Computed values

We ran DFT (r2SCAN) on Cd$_{3}$Mg$_{2}$S$_{5}$ in R3m, rhombohedral (at 2 GPa) and found that its lattice parameter a is 4.054 Å, its length of lattice vector c is 49.62 Å, its density ρ is 3.853 g/cm^3, its average nearest-neighbour interatomic distance is 2.461 Å, its shortest Cd–neighbor distance in the first coordination shell is 2.507 Å and its d$_{max}$ from Cd to its first coordination shell is 2.521 Å. When RhSrGe$_{3}$ in I4mm, tetragonal is calculated with DFT (r2SCAN), the lattice parameter a is 4.459 Å, the length of lattice vector c is 10.12 Å, the density ρ is 6.737 g/cm^3, the average nearest-neighbour interatomic distance is 2.613 Å, the shortest Ge–neighbor distance in the first coordination shell is 2.425 Å and the d$_{max}$ from Ge to its first coordination shell is 2.736 Å. When KClF in I4/mmm, tetragonal is calculated with hybrid DFT (HSE06), the lattice parameter a is 3.805 Å, the length of lattice vector c is 18.96 Å, the density ρ is 2.264 g/cm^3 and the average nearest-neighbour interatomic distance is 2.387 Å. When F in Cmce, orthorhombic is calculated with HSE06+D3 (remark: doubtful: two programs disagree under rVV10), the lattice parameter a is 5.174 Å and the unit cell dimension b is 3.558 Å. When Zn$_{3}$AuPd$_{2}$ in P4/mmm, tetragonal (+1.5% biaxial strain in the (001) plane) is calculated with DFT (r2SCAN), the lattice parameter a is 2.995 Å, the length of lattice vector c is 9.744 Å, the density ρ is 11.52 g/cm^3, the average nearest-neighbour interatomic distance is 2.651 Å, the shortest Au–neighbor distance in the first coordination shell is 2.740 Å and the d$_{max}$ from Au to its first coordination shell is 2.995 Å. When Ga4PAsSb2 in R3m (at 4.5 GPa) is calculated with DFT (r2SCAN), the lattice parameter a is 4.050 Å, the length of lattice vector c is 39.85 Å, the density ρ is 5.529 g/cm^3, the average nearest-neighbour interatomic distance is 2.425 Å, the shortest Sb–neighbor distance in the first coordination shell is 2.533 Å and the d$_{max}$ from Sb to its first coordination shell is 2.597 Å. When Cu2HgSnS4 in I-42m (-2% uniaxial strain along [110]) is calculated with DFT (r2SCAN), the lattice parameter a is 5.530 Å, the length of lattice vector c is 11.08 Å, the density ρ is 5.631 g/cm^3, the average nearest-neighbour interatomic distance is 2.350 Å, the shortest Cu–neighbor distance in the first coordination shell is 2.299 Å and the d$_{max}$ from Cu to its first coordination shell is 2.303 Å. Measurements on unstrained Cu2HgSnS4 (stannite, I-42m) find a density of 5.646 g/cm³ (300 K, X-ray). Measurements on unstrained Cu2HgSnS4 (velikite, stannite type, I-42m) find a = 5.554, c = 10.911 Å. When Ag$_{2}$CuCoPb$_{4}$N$_{2}$ in I4/mmm, tetragonal is calculated with DFT (r2SCAN) (remark: doubtful: two programs disagree under PBEsol), the lattice parameter a is 7.634 Å, the length of lattice vector c is 6.915 Å and the average distance from the Pb site to its 2 nearest neighbors is 2.699 Å.